Simulation summary

## the reaction SiH4* → SiH3* + H* on Si-terminated tetragonal WSi2(112) precovered with 18.5 W per nm², 1.24 nm² cell
r²SCAN+rVV10//rev-vdW-DF2 results
remark: not checked against measurements; an adsorbed state may be short-lived; it may split as it lands; the layer is metastable
reaction energy at infinite separation of the adsorbed species: -1.26 eV

## loss of CH3 from adsorbed Al(CH3)3, giving Al(CH3)2* and CH3*, on Al-terminated Al3Ti(110) already carrying 3.6 N(CH3)2 per nm², in-plane cell area 1.4 nm²
RPBE//rev-vdW-DF2 results
remark: this method puts whole depositions too far uphill; an adsorbed state may be short-lived; it may split as it lands; the layer rearranges into a higher form than its reference, and a lower one may exist
reaction energy at infinite separation of the adsorbed species: 0.51 eV

## reaction of adsorbed cyclo[CH(O)CH2CH2CHCHCH2CH2CH] with adsorbed O to adsorbed cyclo[C(O)CH2CH2CHCHCH2CH2CH] and OH on Pt(111)
r²SCAN+rVV10//rev-vdW-DF2 results
remark: not checked against measurements
reaction energy at infinite separation of the adsorbed species: -0.85 eV

## W(C2H4)Cl5(ads) → WCl5(ads) + C2H4(ads) on W(110)
RPBE//rev-vdW-DF2 results
remark: this method puts whole depositions too far uphill
reaction energy at infinite separation of the adsorbed species: -2.83 eV